DFT results

Crystal	System	Method	Remark	Total energy relative to the ferroelectric orthorhombic phase (Pca21) [meV per formula unit]
La,W:HfO2, orthorhombic Pbcn, 6.25% La + 3.12% W on cation sites	zero stress, one Hf29La2WO64 special quasirandom structure (SQS)	PBEsol	not checked against measurements	50.4
Be-doped monoclinic HfO2 (P21/c) with Be on 9.38% of cation sites and charge-compensating vacancies on 4.69% of O sites	zero stress, one Hf29Be3O61 special quasirandom structure (SQS)	r2SCAN	not checked against measurements; the polar phase is strongly distorted; a more distorted form of the stress-free polar phase is lower	-73.2
tetragonal (P42/nmc) ZrO2 with Ce on 6.25% of the cation sites, with the dopants filling adjacent cation planes in turn, normal to the polar phase's b axis	stress-free, Zr30Ce2O64 cell	HSE06 on r²SCAN+rVV10 geometries	the same calculation in r2SCAN+rVV10 missed its lab check	23.4
(Al, Y)-codoped ZrO2 in the antipolar Pbca structure (6.25% and 6.25% cation substitution, respectively, with compensating vacancies at 3.12% of O sites)	zero stress, one Zr28Al2Y2O62 special quasirandom structure (SQS)	HSE06 on r²SCAN+rVV10 geometries	not checked against measurements; a more distorted form of the stress-free polar phase is lower	-9.6